Simulation summary

HSE06 predicts that La8MgHf4O20 [Pm, #6] has a theoretical minimum direct band gap of 1.51 eV, a theoretical SOC-corrected band gap of 1.50 eV and a theoretical direct band gap with SOC of 1.50 eV.